(2×1) reconstruction of clean Si(001), band of the Si-Si stretch of SiH2 bonded to C and Si (mixed with the motion of the slab's own bonds; one mode per cell) at the reacting site after the step SiH3CH3(g) → SiH2CH3* + H* (at the two atoms of one dimer (bare Si and bare Si)), 2.4 nm² per periodic cell / r2SCAN+rVV10 (remark: the product may have lower forms) / average length of the bonds undergoing the stretching vibration: 2.339 Å / Cartesian harmonic force constant k coupling the two atoms along their bond: 8.9 eV/Å² / participation of the named motion in the band: 56 %
α-cristobalite SiO₂(101) slab bearing 4.9 single silanols (≡Si-OH) per square nanometer of surface, band of the Hf-O stretch of OH bonded to Hf (mixed with the bend of OH bonded to Hf; the 2nd highest in wavenumber of 3 such; one mode per cell) at the reacting site before the step Hf-O-H* + HfCl4 → Hf-O-HfCl3* + HCl (earlier: HfCl4 binds at O-H and loses Cl as HCl, then H2O replaces the grafted group's Cl with OH, releasing HCl (three times)), 1.6 nm² per periodic cell / r2SCAN+rVV10 / average length of the bonds undergoing the stretching vibration: 1.984 Å / Cartesian harmonic force constant k coupling the two atoms along their bond: 17.5 eV/Å²
hydroxylated α-Al2O3(0001), with 15.3 bridging OH per nm², band of the Mo-O stretch of O bonded to Al and Mo (mixed with the bend of OH bonded to two Al; one mode per cell) at the reacting site after the step O-H* + MoCl5 → O-MoCl4* + HCl, 1.4 nm² cell / r2SCAN+rVV10 (remark: the product may have lower forms) / average length of the bonds undergoing the stretching vibration: 1.709 Å / Cartesian harmonic force constant k coupling the two atoms along their bond: 42.2 eV/Å² / participation of the named motion in the band: 48 %
Ge(100)-2×1 saturated with one OH and one H per dimer (OH groups aligned on one side of the row), band of the O-H stretch of OH bonded to Ge (3 modes per cell) at the reacting site before the step O-H* + Hf(NEtMe)4 → O-Hf(NEtMe)3* + HNEtMe, 1.3 nm² per periodic cell / r2SCAN+rVV10 / average length of the bonds undergoing the stretching vibration: 0.965 Å / Cartesian harmonic force constant k coupling the two atoms along their bond: 48.8 eV/Å²
clean AlAs(110), band of the Al-As stretch of AsH bonded to Al and C (mixed with the motion of the slab's own bonds; one mode per cell) at the reacting site after the step AsH2C(CH3)3(g) → AsHC(CH3)3* + H* (at two bonded surface atoms (bare Al and bare As)), 1.4 nm² per periodic cell / r2SCAN+rVV10 (remark: the product may have lower forms) / average length of the bonds undergoing the stretching vibration: 2.463 Å / Cartesian harmonic force constant k coupling the two atoms along their bond: 6.8 eV/Å² / participation of the named motion in the band: 59 %
hydroxylated m-HfO₂(-111) with 2.3 terminal and 2.3 bridging OH groups per nm², band of the O-H stretch of hydrogen-bonded OH bonded to two Hf (3 modes per cell) at the reacting site before the step O-H* + HfI4 → O-HfI3* + HI, 1.3 nm² per periodic cell / DFT (PBEsol) / average length of the bonds undergoing the stretching vibration: 1.030 Å
β-Si3N4(0001) with 6.0 NH2 and 6.0 NH per nm², band of the C-H stretch of CH2 bonded to C and N (the lower in wavenumber of 2 such; 4 modes per cell) at the reacting site after the step N-H* + Hf(NEtMe)4 → N-Hf(NEtMe)3* + HNEtMe, 1.5 nm² cell / DFT (PBEsol) (remark: the product may have lower forms) / average length of the bonds undergoing the stretching vibration: 1.119 Å
otherwise H-terminated Si₀.₂₅Ge₀.₇₅(001)-(2×1), band of the symmetric Si-H stretch of SiH3 bonded to Si (2 modes per cell) at the reacting site after the step Si2H6(g) → SiH3* + SiH3* (at the two atoms of one dimer (bare Si and bare Si)), 2.5 nm² per periodic cell / rev-vdW-DF2 (remark: the product may have lower forms) / average length of the bonds undergoing the stretching vibration: 1.497 Å
hydroxylated MgO(111), with 13.1 bridging OH per nm², band of the Mo-O stretch of O bonded to three Mg and Mo (mixed with the skeletal bend at Mg bonded to six O; one mode per cell) at the reacting site after the step O-H* + MoO2Cl2 → O-MoO2Cl* + HCl, 0.9 nm² per periodic cell / rev-vdW-DF2 (remark: the product may have lower forms) / average length of the bonds undergoing the stretching vibration: 1.859 Å
pristine Ru(0001) slab, band of the C-C stretch of CH bonded to two C and Ru (mixed with the bend of CH bonded to two C and Ru; the 4th highest in wavenumber of 4 such; one mode per cell) at the reacting site after the step aniline → NHPh* + H* (aniline dissociates at a bond to H), 1.0 nm² per periodic cell / DFT (PBEsol) (remark: the product may have lower forms) / average length of the bonds undergoing the stretching vibration: 1.443 Å
hydroxylated m-ZrO₂(-111) surface at a bridging OH coverage of 4.5 nm⁻², band of the Si-O stretch of O bonded to Si and two Zr (mixed with the skeletal bend at Si bonded to three C and O; one mode per cell) at the reacting site after the step O-H* + SiMe3(NMe2) → O-SiMe3* + HNMe2, 1.3 nm² per periodic cell / DFT (PBEsol) (remark: the product may have lower forms) / average length of the bonds undergoing the stretching vibration: 1.670 Å
GaN(0001) with 0.75 ML NH₂ and 0.25 ML NH₃ on the top-layer Ga atoms, band of the symmetric N-H stretch of weakly hydrogen-bonded NH2 bonded to Ga (6 modes per cell), 1.0 nm² per periodic cell / rev-vdW-DF2 (remark: the slab has an unscreened polarization field) / average length of the bonds undergoing the stretching vibration: 1.026 Å
AlN(10-10) passivated with one NH₂ group on every outermost Al and one H atom on every outermost N, band of the Al-N stretch of NH2 bonded to Al (mixed with the rock of NH2 bonded to Al; motion of the slab's own bonds; the higher in wavenumber of 2 such; one mode per cell) at the reacting site before the step N-H* + Hf(NMe2)4 → N-Hf(NMe2)3* + HNMe2, 0.9 nm² per periodic cell / r2SCAN+rVV10 / average length of the bonds undergoing the stretching vibration: 1.829 Å / Cartesian harmonic force constant k coupling the two atoms along their bond: 15.4 eV/Å² / participation of the named motion in the band: 35 %